Simulation summary

DFT-r2SCAN predicts that tetragonal AgOSeY (#129) has a formation energy of -2.19 eV per atom.

DFT-r2SCAN gives LaNiBi2 (P4/nmm) (on the lattice of LaPdBi2) a mean distance to the nearest neighbour of 2.993 Å and a mean distance from the Ni site to its 4 nearest neighbours of 2.678 Å.